isolated Pd⁰–Tl⁰ atom pair, lowest electronic state found, relative to the separate atoms / scalar-relativistic LDA (remark: not checked against measurements; lacks spin-orbit coupling, which matters here) / interaction energy at a separation of 1.8 Å: 5.840 eV / interaction energy at a separation of 2 Å: -0.029 eV / interaction energy at a separation of 2.2 Å: -2.254 eV / interaction energy at a separation of 2.4 Å: -2.911 eV
aqueous half-reaction [MoCl3(OH)2(H2O)]⁻ + H⁺ + e⁻ ⇌ [MoCl3(OH)(H2O)2]⁻ / ωB97M-V/SMD//B3LYP-D4 with 12 explicit outer waters (remark: the method's mean absolute error on like measurements is 0.19 V) / standard reduction potential E° versus the standard hydrogen electrode: 0.37 V
H-elimination step cyclo[CCCH2CH2CCHCHCH2]* → cyclo[CCCH2CHCCHCHCH2]* + H* on an Rh(211) slab / RPBE//rev-vdW-DF2 / activation energy (Ea) relative to the adsorbed reactant state: 0.71 eV
ionizing collision of an electron with a free C2F3Br molecule producing CFBrCF + F⁺ + 2e, parent molecule: bromotrifluoroethylene / PBE0-D3(BJ)//ωB97X-D3(BJ) / thermodynamic energy threshold E_thr at 0 K: 22.74 eV
the aqueous cleavage of the Si-Ge bond of Si(GeH3)F2-GeH3 (a cluster model of SiGe) by F⁻, 3 further explicit waters, etchant at 1 mol/L, associative path / ωB97M-V/C-PCM//B3LYP-D4 (remark: this method missed its lab check; no saddle was found, so a constrained structure stands in for it) / activation free energy from the separated reactants to the first transition state (Si–F bond formation) at 25 °C: 39.3 kJ mol⁻¹
4H-SiC (P63mc) with As on 6.25% of the C sites (3.0×10²¹ cm⁻³), periodic array of neutral dopants, site beside 4 Si (hexagonal), at the undoped r2SCAN lattice, site symmetry 3m, no spin-orbit coupling / HSE06 on r²SCAN geometries (remark: not checked against measurements; another form is close in energy, and other methods may prefer it; its carriers are neither clearly free nor bound; the conduction band edge is ill-defined) / shift on doping of the fourth-lowest level into which the conduction band edge splits: 0.234 eV / spectral weight of the fourth-lowest level into which the conduction band edge splits: 21 %
P-doped 2H-MoS2 (P63/mmc) with 1% of S sites substituted (3.7×10²⁰ cm⁻³), bulk layered crystal, periodic array of neutral dopants, at the undoped r2SCAN+rVV10 lattice, no spin-orbit coupling / LAK on r²SCAN+rVV10 geometries (remark: not checked against measurements) / Fermi level depth below the valence band maximum (undoped host, rigid-band approximation, same hole concentration): 0.243 eV / rigid-band DOS at EF of the host at the same p-type carrier concentration: 2.3e+21 per eV per cm³
the reaction Ir(EtCp)(chd)* → Ir(cyclo[CH2CHCHCHCHCH])(EtCp)* + H* on Ir(111), chd: 1,3-cyclohexadiene / optB88-vdW//rev-vdW-DF2 (remark: the same calculation in rev-vdW-DF2 missed its lab check) / activation energy (Ea) relative to the adsorbed reactant state: 0.51 eV / saddle-point energy with respect to the gaseous reactant: -0.88 eV
transition state of the gas-phase oxidative addition CoCp(CO) + H2 → CoH2Cp(CO), singlet path, step 2 of 2 / ωB97X-D3(BJ) / H···H separation for the bond broken by the reaction: 1.25 angstrom / Mayer bond order of the breaking H–H bond: 0.21 / Co-H internuclear distance for the bond formed in going from reactants to products: 1.46 angstrom / Mayer bond order (MBO) of the Co–H bond created during the reaction: 0.67
Cl2 Cu4 La5 O4 P4 in #139, r2SCAN structure / LAK + Boltzmann transport with a constant mean free path (remark: not checked against measurements) / orbital magnetoresistance with the field perpendicular to the current (three-axis average, field × mean free path = 100 T nm): 2.1 % / orbital magnetoresistance with the field perpendicular to the current (three-axis average, field × mean free path = 1000 T nm): 88 % / three-axis-averaged longitudinal orbital magnetoresistance at Bλ = 100 T·nm: 0.12 % / three-axis-averaged longitudinal orbital magnetoresistance at Bλ = 1000 T·nm: 0.52 %
amorphous Si3N4 with 4.3×10¹⁴ cm⁻² NH2 and 4.3×10¹⁴ cm⁻² NH, tricarbonyl(1,3-cyclohexadiene)ruthenium adsorbed on a full inhibitor layer of acetylacetone (enol) (bound by Hacac + NH2* → C5H7O2* + NH3; 3.4 per nm²), 1.16 nm² cell / optB88-vdW//r²SCAN+rVV10 (remark: not checked against measurements; one patch of a glass that a learned potential made; the slab has a lower form) / molecular adsorption energy (negative if bound): -0.79 eV
HfO2 (Pca2₁), (111) film at -3% biaxial strain / r²SCAN+rVV10 (remark: not checked against measurements) / mean static relative permittivity at constant strain: 19.7 / out-of-plane static relative permittivity of the film, strain-clamped: 21.6 / direction-averaged optical permittivity: 4.76 / static relative permittivity εr along the long axis a at constant strain: 17.5 / b-axis static k value at fixed strain: 20.8 / static dielectric tensor component ε33 at fixed strain, with 3 along the polar axis c: 20.9
monoclinic ZrO2 in #14, palladium dopant on a zirconium site (Pd_Zr) / DFT (r2SCAN) / Bader charge of the Pd atom in charge state 0: 1.53 e / Bader charge of the Pd atom in charge state -1: 1.32 e / Bader charge of the Pd atom in charge state -2: 0.93 e / Bader charge of the Pd atom in charge state -3: 0.62 e / Bader charge of the Pd atom in charge state -4: 0.13 e
α-Al2O3 in R-3c, Ni on Al's site, charge +1, atom: Ni with 6 O at 1.88 to 1.90 Å, part of the defect / r²SCAN ΔSCF (remark: such values missed their lab check, which had only other elements) / Ni 2p BE shift due to initial-state effects, relative to the Ni_i defect at q = 0: 9.29 eV
clean W(110) surface, methoxo(methyl)bis(methylcyclopentadienyl)hafnium adsorbed on a full inhibitor layer of butylphosphonic acid (bound by BuPO3H2 → PC4H10O3* + ½ H2; 5.4 per nm²), less one molecule per cell,, 1.48 nm² cell, gas at 10 Pa / transition-state theory on r²SCAN+rVV10 (remark: not checked against measurements; the reference layer relaxed to a lower form; with estimated vibrations) / log10(θ) at adsorption-desorption equilibrium for the intact molecule, 250 °C, reactions ignored: -9.6
HI* + F* → HF* + I* on Ru(0001) / harmonic transition-state theory on r²SCAN+rVV10//rev-vdW-DF2 (remark: the same calculation in rev-vdW-DF2 missed its lab check on barriers) / log10 kb (s⁻¹ per site, unit coverages) at 300 °C: -1.3
GaEt3 adsorbed on Si(100)-(2×1), with one Cl on each dimer atom, coverage 0.85 per nm², reacted: split into GaC4H10Cl (with Cl from the surface, unbound) and C2H5 (on Si), 1 Ga-C bond opened / r²SCAN+rVV10 (remark: not checked against measurements; other products may be lower) / energy of reactive adsorption from the gas phase, negative for exothermic adsorption: -1.41 eV
cubic GaAs, arsenic vacancies, charge +1, no free-carrier scattering, 1e20 defects/cm³ / r²SCAN + T-matrix and Boltzmann transport (remark: this method missed its lab check on dopants that give free carriers; the defect's scattering is probably a little low; a lower structure may have been missed; this charge state may not be the stable one) / kL (T = 200 K): 21.0 W/(m·K) / kL (T = 400 K): 13.2 W/(m·K) / kL (T = 600 K): 9.86 W/(m·K)
gas-phase oxidative addition Ru(C2H5)Cp(CO) + H2O → RuH(C2H5)Cp(OH)(CO) / ωB97X-D3(BJ) (remark: a species has a lower, rearranged form) / Hirshfeld charge on Ru in the product: 0.42 e
polar orthorhombic (Pca21) ZrO2 with Gd on 6.25% of the cation sites and compensating vacancies on 1.56% of the O sites, (111) film at 0% biaxial strain, one quasi-random Zr30Gd2O63 cell, uniform polarization reversal with oxygen crossing the cation planes, through Pbcm / DFT (r2SCAN) (remark: the same calculation in r2SCAN+rVV10 missed its lab check; real films switch at far lower fields) / intrinsic coercive field from the maximum slope of the switching path, forward: 16.0 MV/cm / ideal coercive field from the steepest point of the switching energy profile, backward: 14.8 MV/cm
the reaction SiH4* → SiH3* + H* on Mo(110) precovered with 8.9 Cl per nm², 1.12 nm² cell / RPBE//rev-vdW-DF2 (remark: the layer rearranges into a higher form than its reference, and a lower one may exist; the barrier may be far too high, as the top wasn't joined to the reactant; getting through the layer probably has a higher barrier; no saddle, as the path falls straight to the products) / proposed-path E_max relative to infinitely separated product adsorbates: 0.19 eV / apparent barrier along the proposed path, referenced to the gas-phase reactant: 1.40 eV
BF3 adsorbed on bare amorphous InGaZnO4, coverage 0.86 per nm², intact / ωB97M-V//r²SCAN+rVV10 (remark: not checked against measurements; one small patch, and a learned potential made the glass) / adsorption energy E_ads (negative = exothermic): -1.90 eV
gas-phase reaction MoO2Br2 + SiCl(OSiH3)3 → MoO2BrCl + SiBr(OSiH3)3, second reactant: a molecular model of a chloride; surface modeled: silica / CCSD(T)//ωB97X-D3(BJ) (remark: not checked against measurements) / 298 K reaction enthalpy: 13.1 kJ mol⁻¹
(benzene)(1,3-cyclohexadiene)ruthenium adsorbed on bare RuO2(110), coverage 0.85 per nm², intact / r²SCAN+rVV10 (remark: this method missed its lab check; partly dissociated, with a bond stretched by over 18%; the slab's magnetism is unchecked; the slab's magnetism is probably much exaggerated; at best metastable, as a reacted form is lower in r2SCAN+rVV10) / adsorption energy E_ads (negative = exothermic): -1.81 eV